DFT results

alpha-Al$_2$O$_3$ [R-3c], C$_{Al}$–C$_{Al}$, charge +2 by DFT-r2SCAN (remark: such values missed their lab check) => initial-state O 1s BE shift vs. the perfect crystal (avg. of 2 atoms, 4.4 Å from defect center) 0.73 eV
alpha-quartz SiO$_2$ [P3$_2$21], P$_{Si}$–V$_{O}$, charge -1 by DFT-r2SCAN (remark: such values missed their lab check) => O 1s initial-state CLS (binding-energy scale, perfect-crystal reference) of one atom at a distance of 1.6 Å from the defect centre -0.66 eV, O 1s initial-state CLS (binding-energy scale, perfect-crystal reference) of one atom at a distance of 1.7 Å from the defect centre -0.54 eV, O 1s initial-state CLS (binding-energy scale, perfect-crystal reference) of one atom at a distance of 2.2 Å from the defect centre -2.22 eV, O 1s initial-state CLS (binding-energy scale, perfect-crystal reference) of one atom at a distance of 2.9 Å from the defect centre -2.13 eV, O 1s initial-state CLS (binding-energy scale, perfect-crystal reference) of one atom at a distance of 3.0 Å from the defect centre -1.34 eV, O 1s initial-state CLS (binding-energy scale, perfect-crystal reference) of one atom at a distance of 3.1 Å from the defect centre -1.39 eV
reaction hfac* + HI* → Hhfac* + I* on Rh(111), Hhfac: hexafluoroacetylacetone (enol), hfac: hexafluoroacetylacetonate by harmonic transition-state theory on RPBE//rev-vdW-DF2 (remark: a lower minimum lies just before the saddle) => log10 of the forward rate constant in s⁻¹ at 200 °C, per site at unit coverages 10.9, log10 of the forward rate constant in s⁻¹ at 300 °C, per site at unit coverages 11.0, log10 of the forward rate constant in s⁻¹ at 400 °C, per site at unit coverages 11.1
(0001) slab of Al$_{0.67}$Sc$_{0.33}$N in the wurtzite structure between the RuO$_2$ faces of shorted SrRuO$_3$(001) electrodes, 8 cation planes thick, ordered alloy with zigzag chains of the rarer cation, cubic perovskite SrRuO3 strained to fit the film, single domain, at the interface that the polarization points toward by r2SCAN+rVV10 (remark: not checked against measurements; the electrode is strained by up to 6.2%; an electrode reconstructed; an interface reacted) => interplanar distance from the film's interfacial cation layer to the nearest electrode plane 1.70 Å, first-layer buckling of the electrode 2.86 Å, net Bader charge on the half of the electrode adjacent to the interface -6.62 e/nm², mean N Bader charge (outermost N sites of the film) -2.02 e, height of the film's outermost N atom relative to its last cation plane 1.92 Å
pre-reaction adduct for gas-phase formation of Al(CH$_3$)$_2$(NH$_2$) and Si(CH$_3$)(NH$_2$)$_3$ from Al(CH$_3$)$_3$ and Si(NH$_2$)$_4$, singlet; second reactant: a molecular model of an amino group; surface modeled: silicon nitride by PBE0-D3(BJ)//ωB97X-D3(BJ) (remark: not checked against measurements) => enthalpy relative to the separated reactants at 298 K -108.2 kJ mol⁻¹
NH$_2$NH adsorbed on NH-precovered Ru(0001) with 9.8 NH per nm², 1.02 nm² cell by rev-vdW-DF2 (remark: the layer rearranges into a higher form than its reference, and a lower one may exist) => shortest N-Ru distance (adsorbate N, surface Ru) 2.09 Å, N–H bond length in the adsorbate 1.03 Å, intra-adsorbate N–N bond length 1.45 Å
α-AlF$_3$(01-12) with one extra AlF$_3$ formula unit, added Al atom (originally bonded to 5 F) carrying 3 CH3 (the surface has 3 F fewer), 1.92 nm² cell by r2SCAN+rVV10 (remark: a state may be metastable) => Bader net atomic charge (NAC) of Al 2.41 e, total Bader charge of the ligands -2.25 e, outward relaxation of the Al atom 1.09 Å, length of the shortest bond between Al and a surface atom 1.77 Å, number of bonds still linking the Al atom to the surface 1
Mg in place of one Cu atom 2.5 Å below the Cu(110) surface by BEEF-vdW on rescaled rev-vdW-DF2 geometries (remark: the same calculation in rev-vdW-DF2 missed its lab check on pure metals) => substitutional formation energy E$_{form}$ (Mg supplied by solid magnesium, Cu removed to solid copper) -0.20 eV, solute segregation energy (zero at the corresponding site 3.7 Å deep, negative where this site is more stable) -0.08 eV
a free-standing (100) film of 8 cation layers cut from tetragonal (P42/nmc) HfO2, indexed on a 3.6 × 3.6 × 5.2 Å cell, at +1.5% biaxial strain, bare by one-shot HSE06 on r2SCAN+rVV10 orbitals and geometries (remark: not checked against measurements; the film left that phase as it relaxed, and what it became depends on the search; the k-mesh can miss a band edge) => energy from the valence band maximum to the vacuum level (average of both surfaces) 6.81 eV, depth of the conduction band minimum below the vacuum level, averaged over both faces 1.33 eV, computed bandgap (counting any surface states) 5.49 eV
zinc-blende Ge$_{0.5}$Si$_{0.5}$, Fe$_{Si}$ defect by DFT-r2SCAN (remark: this charge state isn't settled) => QTAIM charge of the Fe atom with the defect in the -1 charge state 0.34 e, QTAIM charge of the Fe atom with the defect in the -2 charge state 0.38 e
lithium–bromine neutral-atom pair in isolation, lowest electronic state found, head-on collision, by centre-of-mass energy by scalar-relativistic PBE0 (remark: not checked against measurements) => closest-approach distance at 1 eV 1.461 Å, closest-approach distance at 3 eV 1.387 Å, closest-approach distance at 10 eV 1.219 Å, closest-approach distance at 30 eV 0.972 Å, closest-approach distance at 100 eV 0.681 Å, closest-approach distance at 300 eV 0.4769 Å
Hf$_{0.5}$Zr$_{0.5}$O$_2$ in the antipolar Pbca structure with a cation-site Ti doping level of 6.25%, clamped to the polar phase's (001) plane at +1% biaxial strain, in its own lowest orientation, one quasi-random Hf15Zr15Ti2O64 cell by DFT-PBEsol (remark: not checked against measurements) => pseudocubic short-axis length 4.949 Å, intermediate edge length of the pseudocubic cell 5.064 Å, longest pseudocubic lattice constant 5.286 Å
otherwise H-covered Si(001)-2×1, reaction GeH2* → Ge* + H2(g) (elimination from an adsorbed fragment; the group's H leaves with one of its own H atoms) bridging neighbouring atoms of two dimers in one row (Si and Si), 2.36 nm² cell by ωB97M-V//r2SCAN+rVV10 (remark: not checked against measurements) => energy of reaction to the separated products 0.81 eV, ΔE$_{rxn}$ (adsorbed products, before desorption) 0.78 eV, desorption energy of the volatile product 0.03 eV
the aqueous cleavage of the Sn-O bond of Sn(OH)3-OZn(OH)(H2O)2 (a cluster model of an oxide of In, Ga, Zn or Sn, such as IGZO or ITO) by H3PO4, 3 further explicit waters, etchant at 1 mol/L, a path on which the metal first binds the new group by ωB97M-V/C-PCM//B3LYP-D4 (remark: this method missed its lab check; no saddle was found, so a constrained structure stands in for it; includes the metal's uptake of water; the metal may hold too few waters; forms with a further bridge, which can be much lower, were left out) => ΔG‡(TS1) vs. separated reactants (Sn–O formation, 25 °C) -92.4 kJ mol⁻¹
Pd$_5$ZnP [P4/mmm] by RPBE + Boltzmann transport (remark: the same calculation in r2SCAN missed its lab check) => a-axis phonon-limited resistivity at 295 K 14.8 μΩ cm, electrical resistivity due to phonon scattering at 295 K, current along c 12.4 μΩ cm, direction-averaged phonon-limited resistivity at 295 K 13.9 μΩ cm
the gas-phase dissociative ionization e⁻ + SiI → Si + I⁺ + 2 e⁻ by r2SCAN-D4//ωB97X-D3(BJ) (remark: not checked against measurements) => 0 K thermochemical threshold energy 13.51 eV
gaseous WBr3, name: tungsten tribromide by ωB97M-V without VV10//ωB97X-D3(BJ) (remark: not checked against measurements) => mean static electronic polarisability 15.9 Å^3
Hdmap adsorbed on Ni/Si-terminated NiSi(111), Hdmap: 1-dimethylamino-2-propanol by detailed balance with unit sticking on optB88-vdW//rev-vdW-DF2 (remark: the same calculation in rev-vdW-DF2 missed its lab check on binding energies) => log10 k$_{des}$ (s⁻¹) at 200 °C 4.1, log10 k$_{des}$ (s⁻¹) at 300 °C 6.5, log10 k$_{des}$ (s⁻¹) at 400 °C 8.1
Ga and La co-doped wurtzite AlN (16.7% and 16.7% of cation sites, respectively), stress-free, one quasi-random Al32Ga8La8N48 cell by r2SCAN+rVV10 => theoretical density 4.631 g cm⁻³, effective polar phonon frequency normal to the c axis 499 cm-1, effective polar phonon frequency along the c axis 462 cm-1
a-Ga$_2$O$_3$, O atom (of a hydroxyl; neighbours Ga at 2.01 Å (which has 5 O), Ga at 2.07 Å (5 O); H at 0.974 Å; 0.97 Å from the defect) at interstitial H (charge +1; as a hydroxyl; nearest metals Ga at 2.5 Å, Ga at 2.6 Å, Ga at 2.6 Å, Ga at 3.2 Å and Ga at 3.3 Å) by HSE06 on r2SCAN geometries (remark: such values missed their lab check; a learned potential made the glass) => oxygen-17 quadrupolar coupling C_Q -5.76 MHz, electric field gradient asymmetry parameter 0.24
CaF$_2$ [Fm-3m], fluorite-type structure, in shear on (001) along [110], other stresses relaxed by HSE06 on r2SCAN geometries (remark: the same calculation in r2SCAN missed its lab check; in r2SCAN an instability sets in before the peak) => ideal shear strength (estimated at the r2SCAN peak strain) 5.50 GPa
dissociation of adsorbed CH$_3$CH$_2$C into adsorbed CH$_3$CHC and an adsorbed H atom on Si-terminated IrSi(011) (axes b < a < c) by rev-vdW-DF2 (remark: this method missed its lab check) => intrinsic activation energy of the surface step, from the adsorbed reactant 0.97 eV
elementary step CNH* + * → CN* + H* on Ni(111) by optB88-vdW//rev-vdW-DF2 (remark: the same calculation in rev-vdW-DF2 missed its lab check) => intrinsic activation energy of the surface step, from the adsorbed reactant 1.09 eV
a-InGaZnO (In:Ga:Zn = 1:4:1), O atom (bonded to 2 In and 2 Ga; 2.35 Å from the defect) at interstitial H (charge -1; as a hydroxyl; nearest metals Ga at 2.4 Å, Ga at 2.4 Å, Ga at 2.5 Å, In at 2.7 Å and In at 2.9 Å) by DFT-r2SCAN (remark: not checked against measurements; a learned potential made the glass; metals trap two of the electrons, and in HSE06 such forms are almost never as stable as charge +1; includes a lasting rearrangement of the glass; without the cell's charged background, about 0.2 eV higher per unit of positive charge; with the core hole its sign may differ) => initial-state chemical shift of the O 1s binding energy from its mean in the defect-free film 0.16 eV, initial-state contribution to the O 1s binding energy shift, referenced to the same atom with no defect present -0.19 eV
gas-phase reaction AlMe2(OiPr) + NH3 → AlMe2(NH2) + iPrOH by PBE0-D3(BJ) (remark: not checked against measurements) => ΔH_298K for the reaction 41.7 kJ mol⁻¹, molar reaction entropy Δ_rS_m at 298 K and 1 bar 16 J/(mol K)
Au [Fm-3m], Ni on Au's site by RPBE + defect scattering theory => residual resistivity increase per at.% of defects, dilute limit 0.376 μΩ cm per at.%
RuSi [Pm-3m], Ni$_{Si}$ defect by DFT-PBEsol (remark: not checked against measurements; it's magnetic in only some functionals) => formation energy relative to the most stable Ni site in the extreme Ru-rich limit, where a native defect has zero formation energy 0.00 eV, formation energy relative to the most stable Ni site in the extreme Si-rich limit, where a native defect has zero formation energy 2.45 eV, formation energy relative to the most stable Ni site, at the midpoint of the chemical potential range 0.90 eV
α-Si$_3$N$_4$, Au$_{i}$ defect by DD-RSH-CAM (remark: a lower state may be missing; spin-orbit coupling matters here, and is left out; less sure for a partly filled d or f shell; this method missed its lab check) => (+/0) defect level above the top of the valence band 4.46 eV, (+/0) defect level below the bottom of the conduction band 2.79 eV, (0/-) defect level above the top of the valence band 4.77 eV, (0/-) defect level below the bottom of the conduction band 2.48 eV
In_Si point defect in suspended monolayer MoSi$_2$N$_4$ by DFT-HSE06 (remark: such sites, shapes and spins missed their lab check) => total magnetic moment (spin only) in charge state 0 1 μ_B, shortest In–N interatomic distance at charge 0 2.01 Å, Bader net charge on indium in charge state 0 1.67 e, total magnetic moment (spin only) in charge state -1 0.0 μ_B, shortest In–N interatomic distance at charge -1 2.02 Å, Bader net charge on indium in charge state -1 1.67 e
elementary step TiI3* → TiI2* + I* at the N/Ti-terminated (100) surface of TiN by r2SCAN+rVV10//rev-vdW-DF2 (remark: the same calculation in rev-vdW-DF2 missed its lab check; the saddle has no imaginary mode on a rigid slab) => intrinsic activation energy of the surface step, from the adsorbed reactant 0.60 eV
adsorbate-free anatase TiO$_2$(101), ordered monolayer of the carboxylic acid C7H6O2 (R-COOH → RCOO* + H*, R = phenyl, H* on a surface anion), 5.17 molecules per nm², 2 per cell by rev-vdW-DF2 (remark: this kind of calculation missed its lab check; such changes were mostly too negative; protons moved, so the layer isn't quite the equation's product) => change in work function after coating, taken as the vacuum-level step with band bending neglected -2.13 eV
low-density a-InGaZnO$_4$ (ρ = 5.24 g/cm³), Ga atom (bonded to 4 O at 1.82 to 1.90 Å), defect-free, quenched sample 7 by HSE06 on r2SCAN geometries (remark: such values missed their lab check; a learned potential made the glass) => ⁷¹Ga C_Q 20.5 MHz